Q: What does PET-OMat-S (machine-learned potential) give for orthorhombic ZrNbSiGe (space group Pmm2, no. 25)?
A: The shear modulus (Hill average) is 39.96 GPa, the Young's modulus (Hill average) is 108.8 GPa, the Poisson's ratio (Hill average) is 0.361, the longitudinal speed of sound in a polycrystal is 5.253 km/s, the transverse speed of sound in a polycrystal is 2.448 km/s and the elastic Debye temperature is 314.7 K.

Task: estimate the EAM (force field) result for cubic MoWCo4 (space group F-43m, no. 216).
Answer: shear modulus (Hill average) 77.48 GPa, Young's modulus (Hill average) 205.3 GPa, elastic constant C11 276.1 GPa, elastic constant C12 155.2 GPa and elastic constant C44 91.45 GPa

Task: estimate the DFT-PBEsol result for Ba2OsGaO6 (space group Fm-3m) (remark: not the ground state).
Answer: shear modulus (Hill average) 87.14 GPa, Young's modulus (Hill average) 223.3 GPa, elastic constant C11 258.9 GPa, elastic constant C12 126.0 GPa, elastic constant C44 104.5 GPa and largest spin moment on one atom 1.227 μB

Q: What does PET-OMat-S (machine-learned potential) give for PdNiS2 (space group Pmm2)?
A: The shear modulus (Hill average) is 19.65 GPa, the Young's modulus (Hill average) is 55.23 GPa, the Poisson's ratio (Hill average) is 0.405, the longitudinal speed of sound in a polycrystal is 4.772 km/s, the transverse speed of sound in a polycrystal is 1.903 km/s and the elastic Debye temperature is 247.0 K.